Calculated properties

Formula, Symmetry, Method, Result
Al1 Ga1 K2 Se4, I-42m, "the study of doping limits (r2SCAN, against HSE06's band edges)", n-type doping limit below the CBM 1.38 eV
α-boron suboxide, -, "the study of doping limits (r2SCAN, against HSE06's band edges)", "n-type doping limit below the CBM -1.13 eV; p-type doping limit above the VBM -1.18 eV; lower of the two doping limits, each measured into the gap from its band edge -1.18 eV"
Zn3BeTe4, P-43m, "the study of doping limits (r2SCAN+rVV10, against HSE06's band edges)", "n-type doping limit below the CBM 1.06 eV; p-type doping limit above the VBM -0.69 eV; lower of the two doping limits, each measured into the gap from its band edge -0.69 eV"
Ca3 Cu4 N4 Sr1, Imm2, "the study of doping limits (r2SCAN, against HSE06's band edges)", n-type doping limit below the CBM -0.94 eV; p-type doping limit above the VBM -0.62 eV
Bi1 O3 Rb3, P213, "the study of doping limits (r2SCAN, against HSE06's band edges)", n-type doping limit below the CBM 0.58 eV
Ba1 La1 O1 Sb1, P4/nmm, "the study of doping limits (r2SCAN+rVV10, against HSE06's band edges)", n-type doping limit below the CBM -0.99 eV
Cu2 O4 Sr1 Ti1, P-1, "the study of doping limits (r2SCAN, against HSE06's band edges)", n-type doping limit below the CBM 1.33 eV
As4 Hg1 Mg1 Sn2, I-4, "the study of doping limits (r2SCAN+rVV10, against HSE06's band edges)", n-type doping limit below the CBM -0.63 eV; p-type doping limit above the VBM 0.31 eV